First-principles data

## rhombohedral diindium trisulfide (In2S3) (R-3c), p-type carriers
r2SCAN+SOC results
remark: The undoped crystal's own electrons and holes change the coefficient by 10 μV/K or more up to 10¹⁸ per cm³ at 900 K, and the second set's often at heavier doping and lower temperature too. Those values hang on the gap, and on giving electrons and holes the same relaxation time. r2SCAN usually makes a gap too narrow. HSE06 gives these bands a gap of 1.40 eV
maximum power factor per unit relaxation time (PF/τ) at 300 K: 20 ×10¹⁰ W/(m K² s)
maximum power factor per unit relaxation time (PF/τ) at 600 K: 47 ×10¹⁰ W/(m K² s)
maximum power factor per unit relaxation time (PF/τ) at 900 K: 66 ×10¹⁰ W/(m K² s)

## tetragonal HfAg4Te4 (I-42m), p-type carriers
HSE06+SOC results
maximum power factor per unit relaxation time (PF/τ) at 300 K: 6.5 ×10¹⁰ W/(m K² s)
maximum power factor per unit relaxation time (PF/τ) at 600 K: 18 ×10¹⁰ W/(m K² s)
maximum power factor per unit relaxation time (PF/τ) at 900 K: 27 ×10¹⁰ W/(m K² s)

## BaYAgTe3 (Cmcm), holes
r2SCAN+SOC results
remark: The undoped crystal's own electrons and holes change the coefficient by 10 μV/K or more up to 10¹⁸ per cm³ at 900 K, and the second set's often at heavier doping and lower temperature too. Those values hang on the gap, and on giving electrons and holes the same relaxation time. r2SCAN usually makes a gap too narrow. HSE06 gives these bands a gap of 1.09 eV
maximum power factor per unit relaxation time (PF/τ) at 300 K: 3.8 ×10¹⁰ W/(m K² s)
maximum power factor per unit relaxation time (PF/τ) at 600 K: 12 ×10¹⁰ W/(m K² s)
maximum power factor per unit relaxation time (PF/τ) at 900 K: 21 ×10¹⁰ W/(m K² s)

## trigonal GaGeAsS (P3m1), mobile electrons
HSE06+SOC results
maximum power factor per unit relaxation time (PF/τ) at 300 K: 27 ×10¹⁰ W/(m K² s)
maximum power factor per unit relaxation time (PF/τ) at 600 K: 70 ×10¹⁰ W/(m K² s)
maximum power factor per unit relaxation time (PF/τ) at 900 K: 110 ×10¹⁰ W/(m K² s)